Rh on the Sr site (17-fold site) in beta-strontium orthosilicate (1-in-8 replacement) was studied in optB86b-vdW (remark: doubtful: it includes the strain energy of another functional's geometry), where its substitution energy E_sub equals 8.5 eV.

Within r2SCAN+rVV10, Mg on the vanadium site in vanadium aluminum carbide MAX phase (1-in-16 replacement) is found to have a N(E) within ~0.4 eV of EF of 0.502 states/eV per atom.

AgCu2Sr3Zn3 (P-62c, no. 190) was studied in r2SCAN+D3(BJ), where its V/N equals 22 Å^3/atom.

The (010) face of barium acetylide (C2/c, no. 15) (7.1 Å thick film) was studied in DFT-PBEsol (remark: doubtful: the cells may differ in a second way, such as a distortion that only some of them made, so their differences needn't come from the stated change), where its conduction band minimum below the vacuum level equals 2.2 eV.

Within PET-OMAD-S (machine-learned potential), AuBr4KRb (Pmmm, no. 47) is found to have a V/N of 35 Å^3/atom.

Ag4Cu3 (I4mm, no. 107) was studied in DFT-r2SCAN, where its formation energy per atom equals 0.1 eV per atom.

Within HISS, the (11-20) face of BaPtZn (P-6m2, no. 187) (4.4 Å thick film) is found to have a computed band gap of 0.0 eV.

As2Ba5 (C2/c, no. 15) was studied in r2SCAN+D3(BJ), where its N(E) within ~0.4 eV of EF equals 0.834 states/eV per atom.

Within DFT-r2SCAN, Ag on the Ti site in Mo4Ti (R-3m, no. 166) (1-in-7 replacement) is found to have a substitution energy E_sub of 2.8 eV.

BiGaZn (F-43m, no. 216) was studied in DFT-r2SCAN, where its modulus of rigidity (Hill average) equals 22.13 GPa, its VRH Young's modulus equals 58.06 GPa, its elastic stiffness constant C11 equals 97.25 GPa, its elastic stiffness constant C12 equals 28.53 GPa, its elastic stiffness constant C44 equals 16.36 GPa and its isotropic Poisson ratio (VRH) equals 0.312.

MoIr3 (P63/mmc) was studied in DFT-r2SCAN, where its N(E) within ~0.4 eV of EF equals 0.606 states/eV per atom.

Within DFT-PBEsol, Fe on the Ni site (12-fold site) in ordered Ni2Ge0.5Si0.5 (P4mm, no. 99) (1-in-16 replacement) is found to have a N(E) within ~0.4 eV of EF of 0.502 states/eV per atom.

Neutral Sb on the Ga site (site 2 of 3) in ordered In0.4Ga0.6As0.2Sb0.8 (Cm, no. 8) (30-atom simulation cell) was studied in HSEsol (remark: doubtful), where its M_tot per cell equals 0.500 μB and its largest single-site spin moment (m_max) equals 0.041 μB.

Within N12, orthorhombic copper germanate (remark: not the ground state) is found to have a largest single-site spin moment (m_max) of 0.590 μB.

Within DFT-PBEsol, Bi2NaO6Sc (R3, no. 146) is found to have an elastic stiffness constant C13 of 66.14 GPa, an elastic stiffness constant C33 of 126.8 GPa, an elastic stiffness constant C44 of 48.80 GPa and an isotropic Poisson ratio (VRH) of 0.303.

As measured, Cu2HgSnSe4 (I-42m) has a band gap of 0.17 eV (stannite, 300 K, direct). stannite Cu2HgSnSe4 (I-42m) was studied in M06-HF, where its computed largest Eg near the Fermi energy equals 5.529 eV and its computed gap between the highest occupied and lowest unoccupied levels equals 5.529 eV.

CHf2Zn (R-3m, no. 166) was studied in DFT-HSE06, where its N(E) within ~0.4 eV of EF equals 0.337 states/eV per atom.

Bi substituting for Ga in rock-salt GaTe (Fm-3m) (1 in 27) was studied in r2SCAN+SOC (remark: doubtful), where its N(E) within ~0.4 eV of EF equals 0.465 states/eV per atom.

CoInNiSb (P2_1, no. 4) was studied in DFT-PBEsol, where its N(E) within ~0.2 eV of EF equals 0.603 states/eV per atom.

P on the O site in scandium oxyfluoride (Pnma, no. 62) (1-in-16 replacement) was studied in DFT-HSE06, where its a equals 7.439 Å, its b-axis length equals 3.451 Å, its c lattice constant equals 5.443 Å, its avg. dopant–NN distance (4 neighbors) equals 2.478 Å and its ΔV/V (per-atom volumes) equals 4.420 %.

The (10-10) face of Cu7Zn2 (P-62m, no. 189) (6.0 Å thick film) was studied in GAM, where its E_vac − EF equals 4.3 eV.

Zr on the Y site in CuGa2PtY (P4/nmm, no. 129) (1-in-6 replacement) was studied in DFT-HSE06, where its substitution energy E_sub equals 1.1 eV.

Zr3Pt4As4 (I-42m) was studied in DFT-HSE06, where its a equals 6.134 Å, its c lattice constant equals 12.03 Å, its D_calc equals 9.935 g/cm^3, its mean NN distance equals 2.617 Å and its Pt–neighbour distance averaged over the 7 closest atoms equals 2.631 Å.

The (100) face of ruthenium diboride (Pmmn, no. 59) (8.6 Å thick film) was studied in MACE-MPA-0 (machine-learned potential), where its specific surface energy equals 2.4 J/m².

Within DFT-r2SCAN, Ag on the As site in AsCu3S4 (P-43m, no. 215) (1-in-4 replacement) is found to have a substitution energy E_sub of 0.6 eV.

Within mBEEF, the (110) face of AuNbRh (I4mm, no. 107) (11.9 Å thick film) is found to have an E_vac − EF of 5.0 eV.

Ag2Al6Co3Ni (I4mm, no. 107) was studied in DFT-r2SCAN, where its D_calc equals 6.476 g/cm^3, its mean NN distance equals 2.505 Å, its a equals 4.046 Å, its c lattice constant equals 19.20 Å, its Co–neighbour distance averaged over the 8 closest atoms equals 2.460 Å and its Ni–neighbour distance averaged over the 8 closest atoms equals 2.481 Å.

The (010) face of ordered Cd0.5Zn0.5O (Pna2_1, no. 33) (3.4 Å thick film) was studied in DFT-HSE06, where its computed band gap equals 3.2 eV.

The (100) face of GeScTe (P4/nmm, no. 129) (9.6 Å thick film) was studied in DFT-PBEsol, where its specific surface energy equals 1.1 J/m².

Within DFT-r2SCAN, the (101) face of GeNSc3 (P4/mbm, no. 127) (3.5 Å thick film) is found to have a conduction band minimum below the vacuum level of 2.6 eV.

AgCuIn4 (Cccm, no. 66) was studied in DFT-HSE06, where its N(E) within ~0.4 eV of EF equals 0.308 states/eV per atom.

BaGeSn (P2/c, no. 13) was studied in DFT-PBEsol, where its V/N equals 31 Å^3/atom.